Hf0.5Zr0.5O2:Y (18.8 cat%) in the monoclinic P21/c phase with compensating V_O on 4.69% of sites, fully relaxed Hf13Zr13Y6O61 supercell, one special quasi-random structure by r²SCAN (remark: not checked against measurements) => mean optical permittivity 4.46
tetragonal (P42/nmc) ZrO2 with Mg on 6.25% of the cation sites and compensating vacancies on 3.12% of the O sites, stress-free, one quasi-random Zr30Mg2O62 cell by DFT-LDA (remark: not checked against measurements) => mean optical permittivity 5.41
tetragonal (P42/nmc) Hf0.5Zr0.5O2 with Y on 6.25% of the cation sites, Ge on 3.12% of the cation sites and compensating vacancies on 1.56% of the O sites, stress-free, one quasi-random Zr15Hf14Y2GeO63 cell by GGA-PBEsol (remark: not checked against measurements) => mean optical permittivity 5.28
tetragonal (P42/nmc) Hf0.5Zr0.5O2 doped with 6.25 at.% Ge (cation basis), film constrained in plane to the (001) net of the polar phase, biaxially strained by 0%, own lowest-energy orientation, alloy modeled by one Hf15Zr15Ge2O64 SQS by GGA-PBEsol (remark: not checked against measurements; the tetragonal cell is distorted, and is tetragonal only on average) => mean optical permittivity 5.24
polar Pca2₁ phase of HfO2 with 9.38 cat.% Pb and compensating vacancies on 4.69% of O sites, fully relaxed Hf29Pb3O61 supercell, one special quasi-random structure by HSE (remark: not checked against measurements) => mean optical permittivity 4.55
tetragonal (P42/nmc) ZrO2 with Y on 12.5% of the cation sites and F on 6.25% of the anion sites, stress-free, one quasi-random Zr28Y4O60F4 cell by r2SCAN+rVV10 (remark: not checked against measurements; the tetragonal cell is distorted, and is tetragonal only on average) => mean optical permittivity 4.83
monoclinic (P21/c) HfO2 with La on 6.25% and Gd on 6.25% of cation sites and compensating vacancies on 3.12% of O sites, fully relaxed Hf28La2Gd2O62 supercell, one special quasi-random structure by GGA-PBEsol (remark: not checked against measurements) => mean optical permittivity 4.90
polar Pca2₁ phase of ZrO2 with 12.5 cat.% Yb and compensating vacancies on 3.12% of O sites, fully relaxed Zr28Yb4O62 supercell, one special quasi-random structure by r²SCAN (remark: not checked against measurements) => mean optical permittivity 4.86
tetragonal (P42/nmc) ZrO2 with Sn on 37.5% of the cation sites, stress-free, one quasi-random Zr20Sn12O64 cell by HSE (remark: not checked against measurements; the tetragonal cell is distorted, and is tetragonal only on average) => mean optical permittivity 4.42
polar orthorhombic (Pca21) ZrO2 with C on 6.25% of the cation sites, fully relaxed Zr30C2O64 supercell, one special quasi-random structure by r2SCAN+rVV10 (remark: not checked against measurements) => mean optical permittivity 4.89
monoclinic (P21/c) ZrO2 with S on 6.25% of the anion sites, variable-cell relaxation to zero stress, Zr32O60S4 supercell by GGA-PBEsol (remark: not checked against measurements) => mean optical permittivity 5.91
ZrO2:Lu (12.5 cat%) in the monoclinic P21/c phase with compensating V_O on 3.12% of sites, fully relaxed Zr28Lu4O62 supercell, one special quasi-random structure by r²SCAN (remark: not checked against measurements) => mean optical permittivity 4.69
Al-doped tetragonal (P42/nmc) HfO2 with Al on 12.5% of cation sites and compensating vacancies on 3.12% of O sites, film constrained in plane to the (111) net of the polar phase, biaxially strained by +2%, own lowest-energy orientation, alloy modeled by one Hf28Al4O62 SQS by r2SCAN+rVV10 (remark: not checked against measurements; the tetragonal cell is distorted, and is tetragonal only on average) => mean optical permittivity 4.44
monoclinic P21/c polymorph of ZrO2 doped with aluminum (6.25% of metal sites, each cation plane normal to the polar phase's b axis filled before the adjacent one is started) and compensated by oxygen vacancies (1.56% of oxygen sites), variable-cell relaxation to zero stress, Zr30Al2O63 supercell by r2SCAN+rVV10 (remark: not checked against measurements) => mean optical permittivity 4.74
tetragonal (P42/nmc) HfO2 with Ba on 3.12% of the cation sites and compensating vacancies on 1.56% of the O sites, stress-free, one quasi-random Hf31BaO63 cell by r2SCAN+rVV10 (remark: not checked against measurements; the tetragonal cell is distorted, and is tetragonal only on average) => mean optical permittivity 4.74
P42/nmc ZrO2 containing 1.56% uncompensated V_O per O site, pseudomorphic to the polar phase's (111) plane biaxially strained by -2%, adopting its own minimum-energy orientation, Zr32O63 cell by r²SCAN (remark: not checked against measurements) => mean optical permittivity 5.24